DFT results

HN(CH3)2 adsorbed on Si-terminated C54-TiSi2(111); optB88-vdW//rev-vdW-DF2 (remark: the same calculation in rev-vdW-DF2 missed its lab check on binding energies); harmonic free energy of adsorption at 10 Pa and 200 °C 0.27 eV; harmonic free energy of adsorption at 10 Pa and 300 °C 0.52 eV; harmonic free energy of adsorption at 10 Pa and 400 °C 0.76 eV